First-principles data

mBJ predicts that AlB$_5$N$_6$ (R3, No. 146) has a calculated lowest direct bandgap of 7.135 eV.

GGA-PBEsol predicts that 39R-SiC (uniaxially strained by +2.25% along [0001]) has a calculated lowest direct bandgap of 2.817 eV. When unstrained SiC (3C, F-43m) is measured, the smallest direct gap is 6.0 eV (298 K).